1. the reaction Hf(NH)F4* → Hf(HF)NF3* on Hf/N-terminated HfN(100): r²SCAN+rVV10//rev-vdW-DF2 (remark: the same calculation in rev-vdW-DF2 missed its lab check; no saddle, and the path may rise further) energy of the proposed path's top above the adsorbed reactant 3.65 eV
2. ZnO (P63mc) with P on 6.25% of the Zn sites (2.6×10²¹ cm⁻³), periodic array of neutral dopants, at the undoped r2SCAN lattice, site symmetry m, no spin-orbit coupling: HSE06 on r²SCAN geometries (remark: not checked against measurements) band velocity relative to the undoped band's (corrected for the array's band folding, at the Fermi surface) 0.92, spectral weight kept by the unfolded band (at the Fermi surface) 72 %, share of the band on P (at the Fermi surface) 3.9 %, share of the band on the replaced atom before doping (at the Fermi surface) 2.7 %
3. ZrN [Fm-3m], Br bound to the Zr vacancy, Br coordinated by 6 N and 4 Zr: RPBE on rescaled r²SCAN geometries (remark: not checked against measurements; the small cell strains the interstitial, raising its energy) binding energy of interstitial Br to the vacancy (positive if they attract, without zero-point energy) 4.18 eV, binding energy of interstitial Br to the vacancy (positive if they attract, with zero-point energy from r2SCAN) 4.19 eV
4. an N dangling bond (backed by two Si and one Ga) with O in place of the N near the interface of Si3N4 on the polar faces of GaN, 1.1 Å into the amorphous Si3N4 from interface 1, the Ga face, (0001), of GaN against Si3N4: HSE (remark: one site in one model; shallow levels aren't counted) stable charge across the gap of GaN 0.00 e